| formula | symmetry | theory | E<sub>f</sub> [eV/atom] |
|---|---|---|---|
| Y<sub>4</sub>N<sub>3</sub> | R-3m, No. 166 | DFT-r2SCAN | -1.66 |
| barium orthotellurate (Ba<sub>3</sub>TeO<sub>6</sub>) | R-3, No. 148 | r2SCANh | -2.48 |